Computed values

1. Al [Fm-3m], kink in the {100}-microfaceted close-packed step (A step) on the (111) surface, from the unreconstructed (9 7 13) vicinal surface, kink spacing 7.1 Å, terrace width 9.5 Å: RPBE on rescaled PBEsol geometries (remark: the same calculation in r2SCAN+rVV10 missed its lab check; not converged with the slab's thickness or the k-mesh) kink creation energy 61 meV, average thermal kink spacing estimated at 25 °C for non-interacting kinks 1.8 nm, average thermal kink spacing estimated at 200 °C for non-interacting kinks 0.93 nm, average thermal kink spacing estimated at 400 °C for non-interacting kinks 0.69 nm